Within ωB97X-D3(BJ), gaseous GaCp3⁺ (doublet, rearranged, cation of: tris(cyclopentadienyl)gallium) is found to have a zero-point energy of 6.836 eV. Within ωB97X-D3(BJ), gaseous Co2(CO)8⁻ (doublet, anion of: dicobalt octacarbonyl) is found to have a zero-point energy of 1.766 eV. gaseous AsCl2(NiPr2)⁺ (doublet, cation of: dichloro(diisopropylamino)arsine) was studied in ωB97X-D3(BJ) (remark: the ion is at best metastable), where its zero-point energy equals 5.418 eV. gaseous Hf(OMe)4(py) (name: tetramethoxo(pyridine)hafnium) was studied in ωB97X-D3(BJ), where its zero-point energy equals 7.011 eV. Within ωB97X-D3(BJ), gaseous CoEt(CO)4⁺ (doublet, cation of: tetracarbonyl(ethyl)cobalt) is found to have a zero-point energy of 2.675 eV. gaseous Cr(C6H6)(CO)3⁺ (doublet, cation of: (benzene)tricarbonylchromium) was studied in ωB97X-D3(BJ), where its zero-point energy equals 3.524 eV. gaseous Ni(OH)(dmamp)⁺ (doublet, cation of: (1-dimethylamino-2-methyl-2-propoxo)(hydroxo)nickel) was studied in ωB97X-D3(BJ), where its zero-point energy equals 5.918 eV. gaseous SbCl3(thf) (name: trichloro(tetrahydrofuran)antimony) was studied in ωB97X-D3(BJ), where its zero-point energy equals 3.356 eV. gaseous Mg(SiMe3)Cl⁻ (doublet, anion of: chloro(trimethylsilyl)magnesium) was studied in ωB97X-D3(BJ), where its zero-point energy equals 3.043 eV. gaseous Co(EtCp)F (name: (ethylcyclopentadienyl)fluorocobalt) was studied in ωB97X-D3(BJ), where its zero-point energy equals 3.888 eV. Within ωB97X-D3(BJ), gaseous SiH2(PH3)⁻ (doublet, in loosely held pieces, anion of: dihydrido(phosphine)silicon) is found to have a zero-point energy of 0.994 eV, a smallest harmonic wavenumber of 56 cm-1 and a max. harmonic vib. freq. of 2460 cm-1. gaseous GaMe2(hmds) (name: (bis(trimethylsilyl)amido)dimethylgallium) was studied in ωB97X-D3(BJ), where its zero-point energy equals 8.235 eV. Within ωB97X-D3(BJ), gaseous Sc(OEt)3 (name: triethoxoscandium) is found to have a zero-point energy of 5.734 eV. Within ωB97X-D3(BJ), gaseous ZrCl3(NiPr2) (name: trichloro(diisopropylamido)zirconium) is found to have a zero-point energy of 5.444 eV. gaseous BMe3(SMe2)⁺ (doublet, cation of: (dimethyl sulfide)trimethylboron) was studied in ωB97X-D3(BJ), where its zero-point energy equals 5.223 eV. Within ωB97X-D3(BJ), gaseous Y(OEt)3⁻ (doublet, anion of: triethoxoyttrium) is found to have a zero-point energy of 5.651 eV. Within ωB97X-D3(BJ), gaseous WCl4(OiPr)2⁺ (doublet, cation of: tetrachlorodiisopropoxotungsten) (remark: the ion is at best metastable) is found to have a zero-point energy of 5.564 eV.